(001)-oriented SrRuO3/P4mm-PbTiO3/SrRuO3 heterostructure with SrO-terminated electrodes under short-circuit boundary conditions, 17 cation planes thick, ending in TiO2, at -2% biaxial strain, cubic perovskite SrRuO3 strained to fit the film, abrupt single-domain model, planes counted from the interface that the polarization points away from / r2SCAN+rVV10 (remark: not checked against measurements) / layer-projected DOS at the Fermi energy, cation layer 13 0.0027 per eV per cation / layer-projected DOS at the Fermi energy, cation layer 14 0.0023 per eV per cation / layer-projected DOS at the Fermi energy, cation layer 15 0.30 per eV per cation / layer-projected DOS at the Fermi energy, cation layer 16 0.0048 per eV per cation / layer-projected DOS at the Fermi energy, cation layer 17 0.42 per eV per cation
MFM capacitor at 0 V (ferroelectric: tetragonal P4mm KNbO3 (001), both electrodes: Au (001)), 17 cation planes thick, ending in NbO2, fcc Au strained to fit the film, abrupt single-domain model, planes counted from the interface that the polarization points away from / r2SCAN+rVV10 (remark: not checked against measurements) / layer-projected DOS at the Fermi energy, cation layer 13 0.81 per eV per cation / layer-projected DOS at the Fermi energy, cation layer 14 0.0094 per eV per cation / layer-projected DOS at the Fermi energy, cation layer 15 0.58 per eV per cation / layer-projected DOS at the Fermi energy, cation layer 16 0.0066 per eV per cation / layer-projected DOS at the Fermi energy, cation layer 17 0.23 per eV per cation
tetragonal P4mm BaTiO3(001) slab between two Rh-terminated RhAl(001) contacts held at the same potential, 17 cation planes thick, ending in TiO2, CsCl-type RhAl strained to fit the film, abrupt single-domain model, planes counted from the interface that the polarization points away from / r2SCAN+rVV10 (remark: not checked against measurements; the electrode is strained by up to 5.7%) / layer-projected DOS at the Fermi energy, cation layer 13 0.15 per eV per cation / layer-projected DOS at the Fermi energy, cation layer 14 0.0027 per eV per cation / layer-projected DOS at the Fermi energy, cation layer 15 0.24 per eV per cation / layer-projected DOS at the Fermi energy, cation layer 16 0.0075 per eV per cation / layer-projected DOS at the Fermi energy, cation layer 17 0.36 per eV per cation
(001)-oriented SrRuO3/P4mm-BaTiO3/SrRuO3 heterostructure with RuO2-terminated electrodes under short-circuit boundary conditions, 17 cation planes thick, ending in BaO, cubic perovskite SrRuO3 strained to fit the film, abrupt single-domain model, with Ca in place of all the outermost cations at its top interface, polarized toward the top interface, planes counted from the interface that the polarization points away from / r2SCAN+rVV10 (remark: not checked against measurements) / layer-projected DOS at the Fermi energy, cation layer 13 3.1e-05 per eV per cation / layer-projected DOS at the Fermi energy, cation layer 14 0.0045 per eV per cation / layer-projected DOS at the Fermi energy, cation layer 15 0.0014 per eV per cation / layer-projected DOS at the Fermi energy, cation layer 16 0.063 per eV per cation / layer-projected DOS at the Fermi energy, cation layer 17 0.049 per eV per cation
(001)-oriented SrMoO3/P4mm-KNbO3/SrMoO3 heterostructure with MoO2-terminated electrodes under short-circuit boundary conditions, 17 cation planes thick, ending in KO, cubic perovskite SrMoO3 strained to fit the film, abrupt single-domain model, planes counted from the interface that the polarization points away from / r2SCAN+rVV10 (remark: not checked against measurements) / layer-projected DOS at the Fermi energy, cation layer 13 0.0029 per eV per cation / layer-projected DOS at the Fermi energy, cation layer 14 0.25 per eV per cation / layer-projected DOS at the Fermi energy, cation layer 15 0.0041 per eV per cation / layer-projected DOS at the Fermi energy, cation layer 16 0.29 per eV per cation / layer-projected DOS at the Fermi energy, cation layer 17 0.0092 per eV per cation
a shorted capacitor of tetragonal (P4mm) BaTiO3 (001) between TiC(001) electrodes, 16 cation planes thick, ending in TiO2 below and BaO above, rock-salt TiC strained to fit the film, abrupt single-domain model, polarized toward the top interface, planes counted from the interface that the polarization points away from / r2SCAN+rVV10 (remark: not checked against measurements; the electrode is strained by up to 8.2%) / layer-projected DOS at the Fermi energy, cation layer 13 0.00017 per eV per cation / layer-projected DOS at the Fermi energy, cation layer 14 2.9e-05 per eV per cation / layer-projected DOS at the Fermi energy, cation layer 15 0.0022 per eV per cation / layer-projected DOS at the Fermi energy, cation layer 16 0.0039 per eV per cation
MFM capacitor at 0 V (ferroelectric: tetragonal P4mm KNbO3 (001), both electrodes: Rh (001)), 17 cation planes thick, ending in NbO2, fcc Rh strained to fit the film, abrupt single-domain model, planes counted from the interface that the polarization points away from / r2SCAN+rVV10 (remark: not checked against measurements) / layer-projected DOS at the Fermi energy, cation layer 13 0.22 per eV per cation / layer-projected DOS at the Fermi energy, cation layer 14 0.0041 per eV per cation / layer-projected DOS at the Fermi energy, cation layer 15 0.33 per eV per cation / layer-projected DOS at the Fermi energy, cation layer 16 0.0094 per eV per cation / layer-projected DOS at the Fermi energy, cation layer 17 0.21 per eV per cation
MFM capacitor at 0 V (ferroelectric: tetragonal P4mm PbTiO3 (001), both electrodes: Pt (001)), 17 cation planes thick, ending in TiO2, at -1% biaxial strain, fcc Pt strained to fit the film, abrupt single-domain model, planes counted from the interface that the polarization points away from / r2SCAN+rVV10 (remark: not checked against measurements) / layer-projected DOS at the Fermi energy, cation layer 13 0.00030 per eV per cation / layer-projected DOS at the Fermi energy, cation layer 14 0.00062 per eV per cation / layer-projected DOS at the Fermi energy, cation layer 15 0.016 per eV per cation / layer-projected DOS at the Fermi energy, cation layer 16 0.035 per eV per cation / layer-projected DOS at the Fermi energy, cation layer 17 0.28 per eV per cation